First-principles data

Co2GaSn (space group P4/mmm), pressure: 9 GPa
functional: PBEsol
magnetization M: 0.33 μB per atom

TmLi2In (space group Fm-3m)
functional: PW91
magnetization M: 0.37 μB per atom

PtPdNi2 (space group C2/m), under uniaxial strain of +1% in the [100] direction
functional: PBEsol
magnetization M: 0.50 μB per atom

Rb4VS4 (space group P-43m), +2% biaxial strain in the (110) plane
functional: PBE
magnetization M: 0.11 μB per atom

Mn3Al (space group Fm-3m)
functional: PBE
remark: not the ground state; doubtful
magnetization M: 0.65 μB per atom

KPtFeF5 (space group Imma)
functional: r2SCAN
magnetization M: 0.00 μB per atom

VNbO4 (space group Cmmm)
functional: PBE
magnetization M: 0.32 μB per atom

FeCoSn2 (space group P6/mmm), (0001) plane strained biaxially by +2.4%
functional: PBEsol
magnetization M: 0.46 μB per atom

Mn2CoNi (space group Pmmm), +2% (001) biaxial strain, out-of-plane dimension fixed
functional: LDA
magnetization M: 0.00 μB per atom

TlCrOF3 (space group P2_1)
functional: PBE+U
magnetization M: 0.33 μB per atom

Cr2F5 (space group C2/c)
functional: r2SCAN
magnetization M: 1.00 μB per atom

NiWO4 (space group P2/c), (001) plane strained biaxially by -0.75%
functional: mBJ
magnetization M: 0.33 μB per atom